Compound & Symmetry & System & Functional & Strong optical absorption onset E$_{onset}$ at 10 μm⁻¹ [eV] & Spectral reflectance at 589 nm [%] & n at 589 nm & Extinction coefficient k at 589 nm & n at 193 nm & Extinction coefficient k at 193 nm \\
\hline
ordered Mg$_{0.5}$Hg$_{0.5}$GeP$_{2}$ & I$\bar{4}$ & +2.4% uniaxial strain along [001], other dimensions held & PBEsol & 1.701 & 44.76 & 4.190 & 1.846 & 1.415 & 2.424 \\
BaCu$_{2}$Se$_{2}$ & Pnma & +1.5% biaxial strain in the (001) plane & HSE06 & 2.848 & 25.76 & 3.051 & 0.164 & 2.061 & 1.441 \\
SrBF5 & Pmn21 & - & r2SCAN & 9.737 & 3.253 & 1.440 & 0.000 & 1.512 & 0.000 \\
ordered SrHf$_{0.5}$Ti$_{0.5}$O$_{3}$ & P4/mmm & at 10 GPa & GW (G0W0 from r2SCAN) & 5.143 & 12.15 & 2.070 & 0.000 & 2.191 & 1.176 \\
Li2CuSbS4 & Pc & -1% biaxial strain in the (001) plane & r2SCAN & 1.747 & 23.83 & 2.382 & 1.034 & 2.472 & 1.759 \\
RaPtCl$_{6}$ & R$\bar{3}$m & - & r2SCAN & 2.626 & 18.32 & 2.495 & 0.054 & 1.363 & 0.182 \\
K2LiScBr6 & I4/m & - & r2SCAN+rVV10 & 3.765 & 10.61 & 1.966 & 0.000 & 2.114 & 0.680 \\
YBiCu2Te4 & P2/m, #10 & - & mBJ & 1.870 & 46.38 & 5.109 & 0.891 & 1.397 & 1.799 \\